boundary in a bicrystal of WC-type TaN twinned on (31-42) / DFT-r2SCAN (remark: a lower structure may exist) / shortest N-N distance 2.68 Å / shortest N-Ta distance 1.94 Å / shortest Ta-Ta distance 2.68 Å